At the r²SCAN level, Ag2Sb2S5 (P-1) shows a centre of gravity of the occupied S 3p states with respect to the top of the valence band of -3.44 eV.
At the r²SCAN+rVV10 level, Ag2InGaSe4 (I-4) shows a centre of gravity of the occupied Ga 4s states with respect to the top of the valence band of -7.62 eV, an electron occupation of the 4p subshell per gallium atom of 1.7, an electron occupation of the 4p subshell per selenium atom of 4.6 and a centre of gravity of the occupied Se 4p states with respect to the top of the valence band of -2.90 eV.
According to r²SCAN+rVV10, rhombohedral CsK2ScCl6 (R3, #146) has a centre of gravity of the occupied Cl 3p states with respect to the top of the valence band of -0.91 eV.
According to r²SCAN+rVV10, cubic Cs2NaGdCl6 (Fm-3m, #225) has a centre of gravity of the occupied Cl 3p states with respect to the top of the valence band of -0.95 eV.